| crystal | system | functional | remark | E^f (q = -1) [eV] |
|---|---|---|---|---|
| interstitial Cl in amorphous In-Ga-Zn oxide (In:Ga:Zn = 3:2:1) | at a site where it rests at charge -1 as a chloride ion, with Cl bonded to In at 2.59 Å, In at 2.86 Å, Fermi level at the conduction band minimum, against ½Cl2 | HSE06 (relaxed in HSE06) | a learned potential made the glass; not checked against measurements; one site in one model; includes a lasting rearrangement of the glass | -0.12 |